Computed values

* Zr8SeS3 (Imm2, no. 44): PBEsol E_f -1.10 eV atom⁻¹
* Li2ThSnSe4 (P2/m, no. 10): SCAN (remark: doubtful: it includes the strain energy of another functional's geometry) E_f -1.33 eV atom⁻¹
* Hg4SeTe3 (R-3m, no. 166): SevenNet-0 (machine-learned potential) E_f -0.05 eV atom⁻¹
* K2CuI (Cmcm, no. 63): PBEsol E_f -0.56 eV atom⁻¹
* Ta2Cr3Mn (R-3m, no. 166): r2SCAN+rVV10 E_f 0.04 eV atom⁻¹
* Hf4AsGaN2 (P-6m2, no. 187): LDA (remark: doubtful: it includes the strain energy of another functional's geometry) E_f -1.42 eV atom⁻¹
* CdZn6S7 (R3m): SevenNet-0 (machine-learned potential) E_f -0.78 eV atom⁻¹
* NaLiBe2As2 (P-3m1, no. 164): r2SCAN+rVV10 (remark: doubtful: it includes the strain energy of another functional's geometry) E_f -0.55 eV atom⁻¹